| crystal | system | theory | remark | shortest Co–Co bond length [angstrom] | maximum bond distance r_max(Co–Co) [angstrom] | Co–C(ads) bond length [angstrom] |
|---|---|---|---|---|---|---|
| bare Co(0001) | surface Co atom (bonded to 9 Co, and to C of the adsorbate; 0.1 Å above the adsorbate-free surface's top heavy atom; one of 3 alike) beside the adsorbed product of the step NMe2* → NMe* + CH3* (earlier: NMe2 is adsorbed alone), coverage 1.19 per nm² | r2SCAN+rVV10 | the product may have lower forms | 2.42 | 2.49 | 2.18 |